First-principles data

[PBE+D3] MgAl5 (space group C2/m), (010) surface, 8.8 Å film (remark: doubtful: it includes the strain energy of another functional's geometry): surface energy = 1.17 J/m2
[PBE] HfSSe, neutral Hf vacancy in a sheet, 36-atom cell: IP = 6.18 eV
[LDA] AlInGa6N8 (space group Cm): reciprocal of the direction-averaged inverse hole effective mass = 0.520 m_e
[rVV10] Al4Ga2As3I3 (space group Cm) (remark: doubtful: the cell and its end members may not have kept one structure): excess enthalpy over a mechanical mixture of Cm Ga2AsI and Cm Al2AsI = 17.04 meV per atom
[r²SCAN] Si4C3Ge (space group Amm2), neutral Ge vacancy, 32-atom cell: average outward relaxation of the first-neighbor shell around the defect = -0.256 Å, maximum atomic displacement in the host lattice = 0.442 Å
[PBE+D3(BJ)] Al6P5N (space group P31m), neutral P vacancy (site 2 of 2), 36-atom cell (remark: doubtful): total magnetization of the cell = 0.250 μ_B, maximum atom-resolved spin moment = 0.048 μ_B
[HSE03] PbSn4Se5 (space group I4/mmm), (110) facet, 6.0 Å film: electron affinity = 3.16 eV
[GFN1-xTB (tight binding)] Ge3C (space group P3m1), neutral Ge vacancy (site 6 of 6), 32-atom cell: density of states within about 0.4 eV of the Fermi energy = 0.180 states/eV per atom
[r²SCAN] ScAuGe (space group P63mc) (remark: doubtful): density of states within about 0.2 eV of the Fermi energy = 0.143 states/eV per atom
[GFN1-xTB (tight binding)] Si8GeC7 (space group Pm) (remark: doubtful: the cell and its end members may not have kept one structure): excess enthalpy over a mechanical mixture of Pm SiGe and Pm SiC = 30.04 meV per atom
[PBEsol+D3] As2Te3 (space group C2/m), sheet, 2 layers: IP = 4.76 eV
[r²SCAN] YSc3HfZrO10 (space group Cm): me* = 2.84 m_e